Calculations on CoGe4La2PdSi2 (P4mm, tetragonal) (2 + 2 superlattice) with HISS+SOC yield a calculated bandgap energy of 0.00 eV.